{"formula": "CuLaYZn", "sg": "F-43m", "xc": "r2SCAN", "mean Bader basin volume (La) [Å³]": 24.0, "mean Bader basin volume (Y) [Å³]": 18.2, "mean Bader basin volume (Cu) [Å³]": 25.8, "mean Bader basin volume (Zn) [Å³]": 26.7}
{"formula": "K2NpBr6", "sg": "P-31m", "xc": "r2SCAN+rVV10", "nearest neighbours (Np–Br) [Å]": 2.77, "nearest neighbours (K–Br) [Å]": 3.25}
{"formula": "Fe3Hf2Ta", "sg": "P4/mmm", "xc": "r2SCAN", "states at Fermi level with spin-orbit coupling [per eV per atom]": 0.50, "cohesive energy with spin-orbit coupling [eV/atom]": 5.68}
{"formula": "Co4Ge6Hf", "sg": "I-42m", "xc": "r2SCAN", "elastic constant (C11) [GPa]": 262, "elastic constant (C12) [GPa]": 89.9, "elastic constant (C13) [GPa]": 99.5, "elastic constant (C33) [GPa]": 280, "elastic constant (C44) [GPa]": 74.6, "elastic constant (C66) [GPa]": 25.9}
{"formula": "VFeIrGa", "sg": "F-43m", "xc": "r2SCAN", "elastic constant (C11) [GPa]": 266, "elastic constant (C12) [GPa]": 188, "elastic constant (C44) [GPa]": 125}
{"formula": "C3La2N6", "sg": "C2/m", "xc": "r2SCAN", "electrons per atom (filled shells, N 2p)": 3.8, "band centre from the valence band top (filled shells, N 2p) [eV]": -3.08}
{"formula": "CaMg30O32Ti", "sg": "P4/mmm", "xc": "r2SCAN+U", "field gradient Vzz (Ca) [×10²¹ V/m²]": -1.47, "field gradient's asymmetry (Ca)": 0.11, "quadrupole coupling size (Ca) [MHz]": 1.45, "highest NQR line (Ca) [MHz]": 0.309, "field gradient Vzz (Ti) [×10²¹ V/m²]": 5.23, "field gradient's asymmetry (Ti)": 0.54}
{"formula": "GaRh5V2", "sg": "Pbam", "xc": "r2SCAN", "computed band gap [eV]": 0.0}